Simulation summary

| crystal | space group | method | calculated minimum vertical gap between the valence and conduction bands [eV] | calculated band gap including spin-orbit coupling [eV] | calculated minimum direct band gap with spin-orbit coupling [eV] |
|---|---|---|---|---|---|
| BiSr2Fr2Sb | P4mm, tetragonal | HSE06 | 1.42 | 0.97 | 0.97 |